DFT results

DFT (PBEsol) run on Sr2CaLaIr (P4/mmm), neutral Sr vacancy, 30-atom cell finished: density of states within about 0.4 eV of the Fermi level = 0.899 states/eV per atom
DFT (PBEsol) run on Ca2NbNi3As4 (P-4m2), neutral As vacancy (site 3 of 3), 30-atom cell, from the pure elements finished: formation energy = 3.91 eV
HSE12 run on LaRhAgGa2 intermetallic (Cmme), Ag-site Au, 1 in 6 finished: density of states within about 0.4 eV of the Fermi level = 0.390 states/eV per atom
r²SCAN+SOC run on V6WMo intermetallic (Amm2), neutral H in an interstitial position, 32-atom cell, from the pure elements (remark: doubtful: it includes the strain energy of another functional's geometry) finished: formation energy = -0.23 eV
DFT (PBEsol) run on ScZr4Se8 (R-3m), neutral C interstitial, 26-atom cell, from the pure elements finished: formation energy = 2.45 eV
DFT-LDA run on rubidium aluminum antimonide (Rb6AlSb3) (P21/m), neutral interstitial Rb, 40-atom cell, from the pure elements (remark: doubtful: it includes the strain energy of another functional's geometry) finished: formation energy = 0.73 eV
DFT-LDA run on Cr2Te2BrI (Pmm2) (remark: doubtful: it includes the strain energy of another functional's geometry) finished: formation energy = -0.32 eV/atom
DFT (PBEsol) run on lanthanum palladium platinum silicide (La2PdPtSi2) (Pc) finished: density of states within about 0.4 eV of the Fermi level = 0.674 states/eV per atom, energy of mixing from LaPdSi and LaPtSi in the I41md structure = -2.268 meV/atom
HSE06 hybrid DFT run on Nb2Cs5S4Cl9 (Immm), Cl-site Br (site 2 of 3), 1 in 18 finished: lattice constant a = 7.436 Å, lattice constant b = 10.56 Å, lattice constant c = 16.56 Å, mean distance from the doped site to its nearest neighbour = 2.808 Å, change in volume per atom = 0.624 %
DFT (PBEsol) run on BaSr2FeO5 (Immm) finished: net magnetic moment = 0.31 μB/atom
r2SCAN meta-GGA run on zirconium indium carbide (Zr3InC) (Cmcm) finished: lattice constant a = 3.429 Å, lattice constant b = 12.01 Å, lattice constant c = 9.306 Å
r2SCAN meta-GGA run on copper hafnium sulfide (Cu2HfS3) (P21/m), (100) surface plane, 12.1 Å film finished: surface energy = 0.33 J/m2
LC-ωPBE run on magnesium aluminium oxide spinel, Al-site Ti, 1 in 16 (remark: doubtful) finished: calculated widest gap near the Fermi level = 9.052 eV
r²SCAN+rVV10 run on delta-Al3FeSi2 (Pbcn), Al-site Ga (10-fold site), 1 in 12 finished: density of states within about 0.4 eV of the Fermi level = 0.248 states/eV per atom
r2SCAN meta-GGA run on tetragonal yttrium oxide chloride, O-site N, 1 in 8 finished: net spin moment of the cell = 0.998 μB
r²SCAN-L run on rock-salt titanium(IV) carbide (Fm-3m), Ti-site Ge, 1 in 16 finished: density of states within about 0.4 eV of the Fermi level = 0.167 states/eV per atom